HSE06-D3//r2SCAN+rVV10 run on AlMe2Cl adsorbed on amorphous Si3N4 with 4.3 F and 4.3 NH per nm², coverage 0.86 per nm², intact (remark: not checked against measurements; one small patch, and a learned potential made the glass; counts from the monomer, though the vapour can be largely dimers; the surface is metastable, as it has a lower form) finished: binding energy to the surface (negative if bound) = -1.43 eV
r²SCAN run on amorphous indium zinc oxide with an atomic In:Zn ratio of 1:2, O atom (bonded to 2 In and 2 Zn; 2.70 Å from the defect) at an O vacancy holding two H (charge 0; as two H on metals; the missing O was bonded to 2 In and 2 Zn; nearest metals Zn at 1.9 Å, In at 2.1 Å, In at 2.2 Å, Zn at 3.0 Å and Zn at 3.3 Å) (remark: such values missed their lab check; a learned potential made the glass) finished: C_Q(¹⁷O) = 2.48 MHz, electric field gradient asymmetry parameter = 0.32